Computed values

Calculations on interstitial O at the Σ5 (310)[001] symmetric tilt grain boundary in fcc Cu (areal density of 1 O per 0.20 nm² of interface, extension normal to the interface at 0 K, in-plane cell vectors frozen, 40-site bicrystal, minimum width 3.6 Å, interfaces 12 Å apart, strain relative to the O-free bicrystal length, tensile stress positive) with RPBE yield a normal traction at 14.25% strain of 7.3 GPa, a normal traction at 15% strain of 7.0 GPa and a normal traction at 18% strain of 7.4 GPa.